Computed values

DD-PBE0 on HSE06 geometries gives a calcium–hydrogen defect pair (Ca_Y–Hᵢ) in cubic yttrium sesquioxide in No. 206 (charge -1, spin 1/2, on the Y site with 6 O at a mean 2.28 Å, about C1 symmetry) (remark: this charge is never the stable one) a total spin population on the Ca atoms of 0.00 electrons, a total spin population on the H atoms of 0.58 electrons, a total spin population on the O atoms of 0.41 electrons and a total spin population on the Y atoms of 0.00 electrons.